Ru₂CoNiAl₄ (Cmmm), Ir dopant on a Ru site, 25% Ir by LDA -> electronic density of states near the Fermi level (within about 0.4 eV) 0.437 states/eV per atom
TaNb2AsP2 (Cm) by PBEsol -> electronic density of states near the Fermi level (within about 0.4 eV) 0.236 states/eV per atom, mixing energy relative to Nb₃AsP₂ and Ta₃AsP₂ in the Cm structure -0.082 meV/atom
V2AlC MAX phase (P63/mmc), neutral Al-on-V antisite, 32-atom cell by MS2 -> electronic density of states near the Fermi level (within about 0.4 eV) 0.511 states/eV per atom
ZrCu5 (F-43m), neutral B interstitial, 24-atom cell by PBEsol -> electronic density of states near the Fermi level (within about 0.4 eV) 0.398 states/eV per atom
Pd2GeSi (Pmn21), Ga substituting for Ge, 25% Ga by PBE -> electronic density of states near the Fermi level (within about 0.4 eV) 0.282 states/eV per atom
Sn2SiGe3 (P3m1), Ga substituting for Sn (next to 3 Ge and 1 Si), 1 in 8 by r²SCAN -> electronic density of states near the Fermi level (within about 0.4 eV) 0.136 states/eV per atom
HfTiTa2Nb2C6 (P3m1), Mo substituting for Hf, 1 in 4 by r²SCAN -> electronic density of states near the Fermi level (within about 0.4 eV) 0.311 states/eV per atom
NiSc (P4/mmm), under +3% of biaxial strain in the (001) plane by rev-vdW-DF2 -> electronic density of states near the Fermi level (within about 0.4 eV) 0.719 states/eV per atom
Bi₃Sb (Fm-3m) by PBEsol (remark: doubtful) -> electronic density of states near the Fermi level (within about 0.4 eV) 0.607 states/eV per atom
Hf₄WC₅ (R-3m), Zr dopant on a Hf site (site 1 of 2), 1 in 12 by PBEsol -> electronic density of states near the Fermi level (within about 0.4 eV) 0.197 states/eV per atom
damiaoite (PtIn₂), Pd dopant on a Pt site, 1 in 8 by r²SCAN -> electronic density of states near the Fermi level (within about 0.4 eV) 0.397 states/eV per atom
TaSTe (I-4m2) by r²SCAN -> electronic density of states near the Fermi level (within about 0.4 eV) 0.567 states/eV per atom
WTiS₂Te₂ (P-6m2), neutral antisite W on the Ti sublattice, 24-atom cell by PBE+D3(BJ) (remark: doubtful) -> electronic density of states near the Fermi level (within about 0.4 eV) 0.543 states/eV per atom, spin polarization near the Fermi level -4.59 %
Nb₃V₂CN₄ (Amm2), B dopant on a N site (site 2 of 4), 12.5% B by r²SCAN -> electronic density of states near the Fermi level (within about 0.4 eV) 0.490 states/eV per atom
LiYCu₄ (F-43m), Fe dopant on a Cu site, 1 in 16 by PBEsol -> electronic density of states near the Fermi level (within about 0.4 eV) 0.582 states/eV per atom, spin polarization near the Fermi level -12.43 %, cell spin magnetic moment 1.952 μ_B, maximum atom-resolved spin moment 2.066 μ_B
molybdenum monophosphide (P6₃/mmc) by PBEsol -> electronic density of states near the Fermi level (within about 0.4 eV) 0.414 states/eV per atom
ordered Hf₀.₅Ti₀.₅VO₄ (Immm) by WC -> electronic density of states near the Fermi level (within about 0.4 eV) 0.428 states/eV per atom, spin polarization near the Fermi level 97.45 %, maximum atom-resolved spin moment 0.951 μ_B
IrCuAl₄ (I422), neutral antisite Ir on the Cu sublattice, 24-atom cell by PBE -> electronic density of states near the Fermi level (within about 0.4 eV) 0.398 states/eV per atom
Ti₂PbC MAX phase by PBE -> electronic density of states near the Fermi level (within about 0.4 eV) 0.537 states/eV per atom
WHfSTe₃ (P3m1) by rev-vdW-DF2 -> electronic density of states near the Fermi level (within about 0.4 eV) 0.450 states/eV per atom
CuZr₂ (C2/m) by PBE -> electronic density of states near the Fermi level (within about 0.4 eV) 1.005 states/eV per atom
ordered Zr₀.₅Ti₀.₅S₁.₅Se₀.₅ (P3m1), As dopant on a S site (site 2 of 3), 1 in 12 by r2SCAN+D3(BJ) -> electronic density of states near the Fermi level (within about 0.4 eV) 0.248 states/eV per atom
platinum ditelluride (P-3m1), neutral missing Te atom, 27-atom cell by PBE -> electronic density of states near the Fermi level (within about 0.4 eV) 0.407 states/eV per atom
SbIn2As3 (P-6m2), neutral Sb vacancy, 24-atom cell by LDA -> electronic density of states near the Fermi level (within about 0.4 eV) 0.483 states/eV per atom